Simulation summary

Formula, Space group, Theory, Wavelength of the reflectance dip [nm], Reflectance at the dip [%]
Zr₄AuC₂P, "P-6m2, hexagonal", r2SCAN meta-GGA, 630, 29
VCrRuAl, "F-43m, cubic", r2SCAN meta-GGA, 510, 49
La₅Sn₃As, "P6₃/mcm, hexagonal", r2SCAN meta-GGA, 700, 42
Fe₃Zn₄, "I4/mmm, tetragonal", r2SCAN meta-GGA, 460, 49
Ba₃Ir₄In₄, "I-43m, cubic", r2SCAN meta-GGA, 530, 36
Y₁₂Ni₆Te, "Im-3, cubic", r2SCAN meta-GGA, 720, 47
LaPd₄In₂Sn, "R-3m, rhombohedral", r2SCAN meta-GGA, 420, 39
Mg₄Rh₂CuAu, "R-3m, rhombohedral", r2SCAN meta-GGA, 500, 50